Simulation summary

With DFT-r2SCAN, we obtain for the neutral point defect V_Zr (site 1 of 3) in HfZr6N7 in C2/m (28-atom supercell, elemental reference states) a defect formation energy of 2.7 eV. Calculations on the (110) surface of V3GaC in Cmcm (5.7 Å film) with DFT-r2SCAN yield a calculated VBM–CBM gap of 0.0 eV. Calculations on the neutral point defect V_Rb in RbCuCl3 in C2/c (periodic cell with 40 atoms) with DFT-r2SCAN (remark: doubtful: the moment doesn't fit the electron count, so bands are partly filled on this k-mesh) yield a calculated maximum gap around the Fermi energy of 0.284 eV and a calculated HOMO-LUMO gap of 0.000 eV. With r2SCAN+D3(BJ)-ATM, we obtain for BeCd2O3 in Cmc2_1 a V/N of 12 Å^3/atom. Calculations on the point defect P_Sb in In3Ga3As5Sb in Pmm2 (on 1 of 4 sublattice sites) with DFT-HSE06 yield a calculated maximum gap around the Fermi energy of 0.528 eV and a calculated HOMO-LUMO gap of 0.528 eV. With DFT-PBEsol, we obtain for the point defect Zr_Ca (16-fold site) in Ca2Pt5P2 in P4/mmm (on 1 of 8 sublattice sites) an electronic density of states near the Fermi level (within about 0.4 eV) of 0.304 states/eV per atom. Calculations on Au3Cu2 in Fmmm with SevenNet-0 (machine-learned potential) yield a bulk modulus of 140 GPa. Calculations on the (101) surface of LaY4Al5 in P4/mmm (10.6 Å film) with DFT-r2SCAN yield a γ_surf of 1.4 J m-2. Calculations on AgCuF3 in Pnma with SevenNet-l3i5 (machine-learned potential) yield an isotropic shear modulus μ (Hill approximation) of 12.62 GPa, a Young's modulus (Voigt–Reuss–Hill average) of 35.71 GPa, a polycrystalline Poisson's ratio ν (Hill average) of 0.414, a polycrystalline longitudinal sound velocity of 3.809 km/s, an isotropic aggregate V_S of 1.457 km/s and a Debye temperature from elastic constants of 210.6 K. With HISS, we obtain for EuMg2Sb2 in P-3m1 an electronic density of states near the Fermi level (within about 0.4 eV) of 0.001 states/eV per atom and a largest single-site spin moment (m_max) of 7.003 Bohr magnetons. With DFT-r2SCAN, we obtain for the (110) face of Sc2ZrPd3 in P4/mmm (t_film = 6.8 Å) an electronic density of states near the Fermi level (within about 0.2 eV) of 0.696 states/eV per atom. Calculations on the (10-10) face of Fe3Co2Pt in P-3m1 (t_film = 3.5 Å) with DFT-PBEsol yield an electronic density of states near the Fermi level (within about 0.2 eV) of 0.839 states/eV per atom and an electron spin polarization in an energy window around E_F of -53.03 %.